[HSE] monoclinic S4Sc4SeTe (C2/m, no. 12): lowest optical phonon at the zone centre (negative if imaginary) = 25.22 cm⁻¹
[r²SCAN] tetragonal STeZn2 (P-4m2, no. 115): lowest optical phonon at the zone centre (negative if imaginary) = 71.05 cm⁻¹